DFT results

crystal, case, theory, remark, thermochemical threshold energy at 0 K [eV]
gas-phase dissociative ionization e⁻ + SnCl3(acac) → SnCl3 + acac⁺ (rearranged) + 2 e⁻, acac: acetylacetonato, r2SCAN-D4//ωB97X-D3(BJ), not checked against measurements, 11.41
gas-phase electron-impact dissociative ionization TeI + e⁻ → I⁺ + Te + 2e⁻, -, ωB97M-V//ωB97X-D3(BJ), not checked against measurements, 12.02
gas-phase dissociative ionization e⁻ + GaMe(OSiH3) → GaMe⁺ + SiH3O + 2 e⁻, -, B2GP-PLYP-D3(BJ)//ωB97X-D3(BJ), not checked against measurements, 11.03
gas-phase ion-pair formation e⁻ + AlMe(NHtBu) → AlMe⁺ + NHtBu⁻ + e⁻, -, B2GP-PLYP-D3(BJ)//ωB97X-D3(BJ), not checked against measurements, 9.71
gas-phase dissociative electron attachment e⁻ + HfF(NMe2)2 → HfF(NMe2)⁻ + NMe2, -, B2GP-PLYP-D3(BJ)//ωB97X-D3(BJ), not checked against measurements, 3.55
electron-attachment-induced cleavage of vapor-phase V(CF3)Cl3 into neutral V(CF3)Cl2 and the atomic chlorine anion, -, r2SCAN-D4//ωB97X-D3(BJ), not checked against measurements, 0.12
gas-phase dissociative electron attachment e⁻ + TaCl3(OMe) → TaCl3 + OCH3⁻, -, PBE0-D3(BJ)//ωB97X-D3(BJ), not checked against measurements; a ground state's spin is unsure, 3.05
"dissociative electron ionisation of an isolated AlCl(OH) molecule into AlCl⁺, neutral OH and 2 outgoing electrons", -, r2SCAN-D4//ωB97X-D3(BJ), not checked against measurements, 12.60
the gas-phase dissociative ionization e⁻ + BH2(AsH3) → BH(AsH3) + H⁺ + 2 e⁻, -, ωB97M-V//ωB97X-D3(BJ), "not checked against measurements; a ground state's spin is unsure; a species has a lower, rearranged form; the neutral has a lower form", 17.78
gas-phase dissociative electron attachment e⁻ + PMe2(OSiMe3) → PMe(OSiMe3) + CH3⁻, -, B2GP-PLYP-D3(BJ)//ωB97X-D3(BJ), not checked against measurements, 3.02
gas-phase DEA pathway from HOCH2CH2OH to the fragment anion OH⁻ and its neutral counterpart CH2CH2OH, parent molecule: ethylene glycol, B2GP-PLYP-D3(BJ)//ωB97X-D3(BJ), not checked against measurements, 2.22
gas-phase OH⁺ formation via e⁻ + GeCl2(OH) → GeCl2 + OH⁺ + 2e⁻, -, PBE0-D3(BJ)//ωB97X-D3(BJ), not checked against measurements, 15.15